Calculations on the reaction O-Hf(C5H5)(NMe2)2* → O-HfH(C5H5)(NMe2)* + MeN=CH2 (β-hydride elimination; following O-H* + HfCp(NMe2)3 → O-Hf(C5H5)(NMe2)2* + HNMe2; the grafted Hf is bonded to one O of the surface) on SiO2(101) surface (α-cristobalite) bearing 4.9 OH/nm² as single silanols (1.63 nm² cell) with HSE06-D3(BJ)//r2SCAN+rVV10 (remark: not checked against measurements; a lower path may exist) yield an E_a of 2.17 eV, a reverse activation energy from the adsorbed products of 0.52 eV and an overall reaction barrier, maximum energy rise from any state to a subsequent state, including product desorption of 2.37 eV.

Calculations on an O atom (bonded to 2 In and 2 Zn; 2.64 Å from the defect) at an O vacancy (charge +2; the missing O was bonded to 3 In and 1 Ga; nearest metals Ga at 2.1 Å, In at 2.4 Å, In at 2.4 Å, In at 2.6 Å and In at 3.1 Å) in InGaZnO4 in a low-density amorphous state at 5.53 g/cm³ with r2SCAN (remark: not checked against measurements; a learned potential made the glass; without the cell's charged background, about 0.2 eV higher per unit of positive charge; with the core hole its sign may differ) yield an O 1s XPS binding energy shift (initial-state approximation) referenced to the mean of all O sites in the defect-free film of 0.20 eV and an initial-state oxygen 1s core-electron binding energy minus that of the same atom without the defect of 0.39 eV.

With rev-vdW-DF2, we obtain for an adlayer of dmbd on Ru(0001) (1.02 nm² cell, dmbd: 2,3-dimethylbutadiene) (remark: a forced packing, past saturation) a φ (coverage 3.9 nm⁻²) of 3.21 eV and an average QTAIM (Bader) charge per adsorbate at 3.9 nm⁻² of -0.51 e.

With r2SCAN+rVV10, we obtain for the etch step (*O)(*Si)(*SiH)SiH + H(g) → (*O)(*SiH)SiH2 + *Si• (H• breaking the Si-Si back bond; O inserted in one of its back bonds) on Si(100)-(2×1):H with one H per dimer atom (1.18 nm² cell) (remark: its k-points omit Γ, so the gap may be too wide) a slab HOMO energy vs. vacuum before the reaction step of -5.35 eV, a lowest unoccupied level of the slab relative to the vacuum level before reaction of -3.49 eV, a top of the slab's occupied states relative to vacuum at the end of the step, with any evolved gas removed of -4.81 eV and an E_LUMO − E_vac of the slab (after the step, any gaseous product desorbed) of -3.82 eV.

With r2SCAN, we obtain for interstitial O in monoclinic HfO2 in P21/c (charge -2) (remark: such values missed their lab check, which had only other elements; the frozen core may make Hf's shifts 10 to 20% too large) an initial-state Hf 4f core-level binding-energy shift relative to the perfect crystal (single atom 2.1 Å from the defect center, lower value of the 2 inequivalent sites at that distance) of -0.57 eV, a Hf 4f BE shift vs. defect-free bulk in the initial-state approximation (single atom 2.1 Å from the defect centre, higher-valued of 2 environments at this distance) of -0.30 eV, a Hf 4f initial-state CLS (binding-energy scale, perfect-crystal reference) of one atom at a distance of 2.2 Å from the defect centre of -0.49 eV, a Hf 4f initial-state CLS (binding-energy scale, perfect-crystal reference) of one atom at a distance of 3.2 Å from the defect centre of -0.34 eV, an initial-state Hf 4f core-level binding-energy shift relative to the perfect crystal (single atom 3.3 Å from the defect center, lower value of the 2 inequivalent sites at that distance) of -0.39 eV and a Hf 4f BE shift vs. defect-free bulk in the initial-state approximation (single atom 3.3 Å from the defect centre, higher-valued of 2 environments at this distance) of -0.29 eV.

With optB88-vdW//r2SCAN+rVV10, we obtain for the reaction Mo(CO)6 → Mo(CO)5* + CO* at a full inhibitor layer of methanethiol (bound by MeSH → CH3S* + ½ H2; 7.8 per nm²), less one molecule per cell, on bare Mo(110) (1.54 nm² cell) (remark: not checked against measurements; from a constrained structure, not a true saddle; other bonds change too; the inhibitors move aside, over an unknown barrier) an apparent barrier (transition state vs. separated reactants) of 1.53 eV, a ΔE‡ (from the adsorbed state) of 2.14 eV and a ΔE‡ shift of the TS level by the inhibitor (inhibited − uninhibited, best site on each) of 5.85 eV.

With DD-RSH-CAM, we obtain for P replacing N in α-silicon nitride (on the 6c site with 3 Si neighbours at a mean 1.73 Å) a minimum P–N interatomic distance in charge state +4 of 1.85 Å, a distance of the P atom from the lattice site, charge +4 of 1.93 Å, a minimum P–N interatomic distance in charge state +3 of 1.81 Å, a distance of the P atom from the lattice site, charge +3 of 1.08 Å, a minimum P–N interatomic distance in charge state +2 of 1.92 Å and a distance of the P atom from the lattice site, charge +2 of 1.00 Å.

Calculations on the band of the Ga-O stretch of OH bonded to Ga (mixed with the antisymmetric Ga-N stretch of NH bonded to three Ga; skeletal bend at NH bonded to three Ga; 6 modes per cell) on GaN(10-10), with one OH on each top Ga and one H on each top N (1.0 nm² cell) with r2SCAN+rVV10 (remark: not checked against measurements) yield an infrared intensity I_⊥ (per cell, field perpendicular to the surface plane) of 130 km/mol.